DFT results

According to r2SCAN, monoclinic VHfAlO6 (space group Pc) has a volume per atom of 10 Å³ per atom.
According to r2SCAN+D4, rhombohedral As2PoTe2(01-15) surface (space group R-3m) (remark: perhaps lowered by a distortion) has a surface energy per unit area of 0.3 J/m².
At the r2SCAN level, hexagonal Co3Si(30-31) surface (space group P63/mmc) shows a WF of 4.6 eV.
At the r2SCAN level, tetragonal Be2Li3As2Cl (space group I4/mmm) shows a net spin moment of 0.0 Bohr magnetons per atom.